Computed values

formula; symmetry; system; functional; result; experiment
CoFe; Cmme, no. 67; [010]–[100] shear strain: +2.25%; PBEsol; net magnetic moment μ 2.09 μ_B/atom; unstrained CoFe (Pm-3m): saturation moment per atom 2.4 μB (nearly complete atomic order)
MgY2O4; Cmce, no. 64; -; vdW-DF3-opt2; computed bandgap energy 4.04 eV; -
Y5TiZn6; Immm; -; PET-MAD-S 1.6 (machine-learned potential); volume per atom 21.3 Å³ per atom; -
MgPb3S3Se; R3m; -; r²SCAN; volume per atom 25.0 Å³ per atom; -